compound; case; functional; result
second transition state in the aqueous oxidation of the Ge-Si bond of Ge(OSiH3)2(SiH3)-SiH3 (a cluster model of SiGe under its native oxide) by H2O2; "3 further explicit waters, etchant at 1 mol/L, multistep oxidation; at this point: Ge-O forms, O-O breaks and 2 H transfers"; B3LYP-D4/C-PCM; "d(Ge–Si) for the bond to the leaving group 3.141 angstrom; magnitude of the imaginary vibrational frequency 34 cm⁻¹; Ge···O distance for the bond being formed 2.920 angstrom; entering group–reaction centre–leaving group angle 33 deg"
the second intermediate in the aqueous oxidation of the Ge-Si bond of GeH(GeH3)(SiH3)-SiH3 (a cluster model of SiGe) by HO2⁻; "3 further explicit waters, etchant at 1 mol/L, multistep oxidation; at this point: with the bond broken and nothing in its place"; B3LYP-D4/C-PCM; d(Ge–Si) for the bond to the leaving group 4.277 angstrom
the intermediate in the aqueous cleavage of the Ge-Si bond of Ge(SiH3)(OH)2-SiH3 (a cluster model of SiGe) by HF with HCl; "3 further explicit waters, etchant at 1 mol/L, its parts already together, associative path; at this point: adduct"; B3LYP-D4/C-PCM; "d(Ge–Si) for the bond to the leaving group 2.401 angstrom; new-bond length d(Ge–F) 1.875 angstrom; angle subtended at the central atom by the added group and the leaving group 101 deg"
the third transition state in the aqueous oxidation of the Ge-Si bond of Ge(OSiH3)2(SiH3)-SiH3 (a cluster model of SiGe under its native oxide) by HO2⁻; "3 further explicit waters, etchant at 1 mol/L, multistep oxidation; at this point: Ge-O forms, O-O breaks and H transfer"; B3LYP-D4/C-PCM; "d(Ge–Si) for the bond to the leaving group 2.979 angstrom; magnitude of the imaginary vibrational frequency 266 cm⁻¹; Ge···O distance for the bond being formed 2.555 angstrom; entering group–reaction centre–leaving group angle 35 deg"
second intermediate in the aqueous oxidation of the Ge-Si bond of Ge(OSiH3)(SiH3)2-SiH3 (a cluster model of SiGe under its native oxide) by H2O2; "3 further explicit waters, etchant at 1 mol/L, multistep oxidation; at this point: with the bond broken and nothing in its place"; B3LYP-D4/C-PCM; d(Ge–Si) for the bond to the leaving group 4.579 angstrom
the intermediate in the aqueous cleavage of the Ge-Si bond of GeH2(SiH3)-SiH3 (a cluster model of SiGe) by HF with H3O⁺; "3 further explicit waters, etchant at 1 mol/L, its parts already together, direct path with no adduct; at this point: with the bond broken and a new group on the center"; B3LYP-D4/C-PCM; "d(Ge–Si) for the bond to the leaving group 3.647 angstrom; new-bond length d(Ge–F) 1.874 angstrom; angle subtended at the central atom by the added group and the leaving group 79 deg"
third intermediate in the aqueous oxidation of the Ge-Si bond of GeH2(SiH3)-SiH3 (a cluster model of SiGe) by H2O2 with F⁻; "3 further explicit waters, etchant at 1 mol/L, its parts already together, multistep oxidation; at this point: with the bond broken and nothing in its place"; B3LYP-D4/C-PCM; d(Ge–Si) for the bond to the leaving group 4.454 angstrom
third transition state in the aqueous oxidation of the Ge-Si bond of GeHF2-SiH3 (a cluster model of SiGe) by H2O2; "3 further explicit waters, etchant at 1 mol/L, multistep oxidation; at this point: Ge-O forms, O-O breaks and H transfer"; B3LYP-D4/C-PCM; "d(Ge–Si) for the bond to the leaving group 3.140 angstrom; magnitude of the imaginary vibrational frequency 460 cm⁻¹; Ge···O distance for the bond being formed 2.439 angstrom; entering group–reaction centre–leaving group angle 33 deg"
sixth transition state in the aqueous oxidation of the Ge-Si bond of Ge(OH)2F-SiH3 (a cluster model of SiGe) by HO2⁻; "3 further explicit waters, etchant at 1 mol/L, multistep oxidation; at this point: Ge-O forms, O-O breaks and H transfer"; B3LYP-D4/C-PCM; "d(Ge–Si) for the bond to the leaving group 4.910 angstrom; magnitude of the imaginary vibrational frequency 479 cm⁻¹; Ge···O distance for the bond being formed 2.343 angstrom; entering group–reaction centre–leaving group angle 89 deg"
first transition state in the aqueous oxidation of the Ge-Si bond of GeH2(SiH3)-SiH3 (a cluster model of SiGe) by H2O2 with F⁻; "3 further explicit waters, etchant at 1 mol/L, its parts already together, multistep oxidation; at this point: Si-F forms"; B3LYP-D4/C-PCM; "d(Ge–Si) for the bond to the leaving group 2.454 angstrom; magnitude of the imaginary vibrational frequency 121 cm⁻¹"
second intermediate in the aqueous cleavage of the Ge-Si bond of Ge(SiH3)(OH)2-SiH3 (a cluster model of SiGe) by HF with H3O⁺; "3 further explicit waters, etchant at 1 mol/L, its parts already together, associative path; at this point: with the bond broken and a new group on the center"; B3LYP-D4/C-PCM; "d(Ge–Si) for the bond to the leaving group 3.859 angstrom; new-bond length d(Ge–F) 1.780 angstrom; angle subtended at the central atom by the added group and the leaving group 155 deg"
first transition state (TS1) in the aqueous reaction of F⁻ with GeH2(SiH3)-SiH3 (SiGe model cluster, Ge-Si scission); "3 further explicit waters, etchant at 1 mol/L, direct path with no adduct; at this point: Ge-F forms, Ge-O forms and Ge-Si breaks"; B3LYP-D4/C-PCM; "d(Ge–Si) for the bond to the leaving group 3.986 angstrom; magnitude of the imaginary vibrational frequency 66 cm⁻¹"